{"formula": "Ta5NbN6", "sg": "P-6", "case": "+1.2% uniaxial strain along [11-20]", "xc": "DFT (PBEsol)", "avg. transverse strain εT [%]": -0.297}
{"formula": "In3GaP2As2", "sg": "Cm", "case": "+1% biaxial strain in the (001) plane", "xc": "DFT (PBE)", "volume per atom [Å3/atom]": 27}
{"formula": "Ga3Al3As5Sb", "sg": "P3m1", "case": "+2% biaxial strain in the (0001) plane", "xc": "r2SCAN meta-GGA", "strain-induced change in total energy [meV per atom]": 9.212, "average of the two in-plane principal stresses (tension taken as positive) [GPa]": 2.997}
{"formula": "Li6CdIn5", "sg": "P3m1", "case": "-0.8% biaxial strain in the (0001) plane", "xc": "MACE-MPA-0 (machine-learned potential)", "strain-induced change in total energy [meV per atom]": 0.704, "average of the two in-plane principal stresses (tension taken as positive) [GPa]": -0.725}
{"formula": "rhombohedral potassium hexafluoroarsenate(V)", "sg": "R-3", "case": "+1.5% uniaxial strain along [11-20]", "xc": "PET-MAD-S 1.6 (machine-learned potential)", "strain-induced change in total energy [meV per atom]": 0.362, "σ (uniaxial, tension positive) [GPa]": 0.535}
{"formula": "Al7N2P3As2", "sg": "Cm", "case": "at 3 GPa", "xc": "HSE06@PBE", "calculated minimum vertical band gap [eV]": 1.638}
{"formula": "Lu2CoAl8", "sg": "P4/mmm", "xc": "DFT (PBEsol)", "formation energy per atom [eV/atom]": -0.5}
{"formula": "CdZrO2Br2", "sg": "P4mm", "case": "on the lattice of PbZrO2Br2", "xc": "DFT-LDA", "remark": "doubtful", "directionally averaged hole effective mass (harmonic mean) [mₑ]": 1.660}